1. Co2PtAl4 in R-3m: DFT-HSE06 (remark: without LO-TO splitting) ω_max(Γ) 384 1/cm
2. Mn2Fe5Pd in Imm2, no. 44: SevenNet-0 (machine-learned potential) (remark: not the ground state) formation enthalpy -0.02 eV per atom
3. Ti6Co5Ir in Immm, no. 71, +2% [010] uniaxial strain: DFT-r2SCAN density of states N(E) averaged over approximately EF ± 0.4 eV 0.643 states/eV per atom, degree of spin polarisation around EF 64.72 %, largest local magnetic moment (spin contribution) 1.478 μB, E_strained − E_unstrained 3.453 meV atom⁻¹, tension-positive uniaxial stress 4.060 GPa
4. La2AgAs2O in C2/m, no. 12: DFT-r2SCAN volume 22.5 Å^3/atom
5. ScPtAuAl in F-43m: DFT-HSE06 density of states N(E) averaged over approximately EF ± 0.2 eV 0.379 states/eV per atom, average Fermi velocity 8.697 10⁵ m/s, elastic tensor component C11 171.4 GPa, elastic tensor component C12 133.7 GPa, elastic tensor component C44 -14.05 GPa
6. Ti3Sn in Pm-3m, no. 221, (001)-plane biaxial strain: +1.6%, cell clamped out of plane: vdW-DF2 (remark: doubtful: the average over energy may be far from the value at the Fermi level itself, and can even change the other way) density of states N(E) averaged over approximately EF ± 0.2 eV 1.709 states/eV per atom
7. Fe6AlSi in P-6m2, no. 187: PET-OMat-S (machine-learned potential) polycrystalline shear modulus in the Voigt-Reuss-Hill approximation 56.53 GPa, Young's modulus E in the Hill approximation 150.9 GPa, elastic tensor component C11 247.4 GPa, elastic tensor component C12 141.2 GPa, elastic tensor component C13 78.30 GPa, elastic tensor component C33 278.0 GPa
8. palladium diphosphide in Pa-3, no. 205: DFT-r2SCAN volume 15.7 Å^3/atom
9. Mg2Ga2O5 in P63/mmc: TASK R(589 nm) 6.857 %, index of refraction at 589 nm 1.710, extinction coefficient k at 589 nm 0.000, index of refraction at 193 nm 1.863, extinction coefficient k at 193 nm 0.279
10. LiFeHfZrO6 in R3, no. 146: PET-OMat-S (machine-learned potential) volume 11.7 Å^3/atom
11. BaSr3Pt4Te4 in C2/m, -0.5% uniaxial strain along [010]: DFT-HSE06 E_strained − E_unstrained 0.332 meV atom⁻¹, tension-positive uniaxial stress -0.710 GPa
12. C26H26Br2N2S3 in P-1, no. 2: DFT (LDA) (remark: doubtful: it includes the strain energy of another functional's geometry) formation enthalpy -0.06 eV per atom